Calculated properties

compound, theory, remark, ΔE_r (each adsorbed species calculated separately) [eV]
reaction Ru(cyclo[C(CH2CH3)CCHCHCH])(EtCp)* → Ru(EtCp)* + cyclo[C(CH2CH3)CCHCHCH]* on Ru(10-15), optB88-vdW//rev-vdW-DF2, this method puts whole depositions too far uphill, -0.23
the reaction Al(CH3)F2* → Al(CH3)F* + F* on Mo(111), rev-vdW-DF2, this method puts whole depositions too far uphill, 0.58